Simulation summary

Crystal & Space group & System & Theory & Remark & Result \\
\hline
Ag & Fm-3m & interstitial He at the intrinsic stacking fault on (111) & r2SCAN (VASP) & - & helium Bader net charge at the most energetically favourable site within the fault -0.1 e; distance from He to its nearest Ag neighbour at the most energetically favourable site in the fault 2.275 Å; Bader charge of He far from the fault -0.1 e; shortest He–Ag bond length far from the fault 2.273 Å; defect relaxation volume away from the fault, in the bulk-like region 14.0 Å^3 \\
Hf$_{2}$Si$_{2}$O$_{5}$N$_{2}$ (amorphous) & - & one He atom, at one cell's bottleneck, in a ring of 3 Hf, 2 Si, 2 N and 3 O atoms, centred 1.93 Å from the nearest atom of the undisturbed glass, closest contact He to O 2.08 Å, at the transition state & r2SCAN+rVV10 & a learned potential made the glass & net Bader charge of the helium atom -0.04 e; max. atomic displ. (host atoms) 0.29 Å; strain energy of the glass network 0.19 eV \\